{"formula": "Pd5Sn", "sg": "Cmmm", "xc": "DFT-r2SCAN", "heat of formation [eV/atom]": -0.3}
{"formula": "monoclinic K3AsF6", "sg": "P2_1/c, no. 14", "xc": "DFT-r2SCAN", "electron band mass [mₑ]": 2.00}
{"formula": "Y3Au2Ga", "sg": "P4/mmm", "xc": "DFT-r2SCAN", "atomic volume [Å³ per atom]": 23}
{"formula": "triclinic C14H11GdN2O11", "sg": "P-1, no. 2", "xc": "r2SCAN+rVV10", "first-order pressure coefficient of the electronic gap [meV/GPa]": -63.2, "calculated derivative of the band gap with respect to ln V [eV]": 1.55, "calculated rate of change of the minimum vertical gap with the natural logarithm of volume [eV]": 1.47, "relative change in magnetic moment per unit volumetric strain, (dM/M)/(dV/V)": 0.00, "bulk modulus B [GPa]": 24.5}
{"formula": "orthorhombic IrNi5Zr2", "sg": "Pbam, no. 55", "xc": "DFT-r2SCAN", "partial DOS of Zr 4d states at EF per eV and Zr atom": 0.14, "partial DOS of Ni 3d states at EF per eV and Ni atom": 0.55, "partial DOS of Ir 5d states at EF per eV and Ir atom": 0.60}
{"formula": "triclinic C16H13NO2", "sg": "P-1, no. 2", "xc": "r2SCAN+rVV10", "heat of formation [eV/atom]": -0.1}
{"formula": "orthorhombic AlZn3Zr3", "sg": "Imm2, no. 44", "xc": "DFT-r2SCAN", "Zr 4d orbital occupancy per atom": 3.4, "occupied Zr 4d band center relative to the Fermi level [eV]": -1.58, "Zn 3d orbital occupancy per atom": 9.9, "occupied Zn 3d band center relative to the Fermi level [eV]": -7.24, "Al 3p orbital occupancy per atom": 2.8, "occupied Al 3p band center relative to the Fermi level [eV]": -2.69}
{"formula": "tetragonal GaZnAu2Y", "sg": "I-4m2, no. 119", "xc": "DFT-r2SCAN", "electric field gradient (EFG) Vzz at yttrium nuclei [×10²¹ V/m²]": 7.73, "electric field gradient asymmetry η at the yttrium nucleus": 0.00, "electric field gradient (EFG) Vzz at zinc nuclei [×10²¹ V/m²]": -3.32, "electric field gradient asymmetry η at the zinc nucleus": 0.00, "magnitude of the Zn quadrupole coupling constant [MHz]": 9.79, "highest NQR transition frequency for Zn [MHz]": 2.94}
{"formula": "tetragonal OsNiTi2Sb2", "sg": "I-42d, no. 122", "xc": "DFT-r2SCAN", "atomic volume [Å³ per atom]": 18}
{"formula": "cubic AlAgMgLa", "sg": "F-43m, no. 216", "xc": "DFT-r2SCAN", "density of states at the Fermi energy [per eV per atom]": 0.40}
{"formula": "orthorhombic AgNiSr2", "sg": "Amm2, no. 38", "xc": "DFT-r2SCAN", "unscreened Drude plasma energy [eV]": 3.57, "minimum principal-axis bare plasma energy ħω_p,min [eV]": 2.74, "first (lowest) plasmon energy [eV]": 5.06, "plasmonic figure of merit −ε′/ε″ at 633 nm": 0.31, "total solar absorptance of an opaque surface [%]": 44, "visible light transmission (VLT) through a 10 nm film [%]": 34}
{"formula": "ScSeI", "sg": "Pmmn", "xc": "r2SCAN+rVV10", "effective hole mass parallel to a [mₑ]": 0.24, "hole effective mass along [010] [mₑ]": 0.66, "hole mass parallel to the c-axis [mₑ]": 1.6}